When a carbon substitutional on nitrogen (CN) in AlN (charge 0, spin 1/2, about Cs symmetry, nucleus: Al with 3 N at 1.87 to 1.89 Å and 1 C at 2.03 Å, 2.03 Å from the atom with the most spin) is calculated with r2SCAN on HSE06 geometries, the quadrupole coupling constant CQ(²⁷Al) is 8.13 MHz and the ∫(ρ↑ − ρ↓) dV over the atom's Voronoi cell is 0.075 electrons.
We ran r2SCAN on HSE06 geometries on N on O's site next to a vacancy of O in alpha-Al2O3 (R-3c) (charge 0, spin 1/2, about C1 symmetry, nucleus: Al with 5 O at 1.87 to 2.04 Å and 1 N at 1.88 Å, 5.76 Å from the atom with the most spin) and found that its quadrupole coupling constant CQ(²⁷Al) is -6.91 MHz and its ∫(ρ↑ − ρ↓) dV over the atom's Voronoi cell is 0.009 electrons.